Calculated properties

* half-Heusler LiZnP, neutral V_P, simulation box of 24 atoms: r²SCAN (remark: doubtful) M_tot per cell 0.156 μ_B, largest on-site spin moment 0.009 μ_B